First-principles data

Cmcm YGe(001) on Fm-3m SrO(100), fit 2 / r2SCAN+rVV10 with HSE06 band edges (remark: this method failed a lab check: a barrier's change between two metals on one substrate) / barrier height ΦBn: 1.00 eV / barrier height ΦBp: 3.77 eV
AlN(10-10) covered by V3B4(001) / r2SCAN+rVV10 with HSE06 band edges (remark: this method failed a lab check: a barrier's change between two metals on one substrate) / barrier height ΦBn: 2.72 eV / barrier height ΦBp: 2.92 eV